Task: estimate the HISS result for C10H12N4O5Te (P1) (remark: doubtful).
Answer: reciprocal of the direction-averaged inverse hole effective mass 4.991 m0

Task: estimate the SCAN+rVV10 result for Fe4As3PSe4 (No. 1) (P1 atomic arrangement with 40% mixed pairs) (remark: doubtful: it includes the strain energy of another functional's geometry).
Answer: E_rel (reference: P1 ordering, 50% unlike pairs) -1.006 meV per atom